Computed values

[r2SCAN+rVV10] TaNF2 in P-42_1m: calculated bandgap = 2.51 eV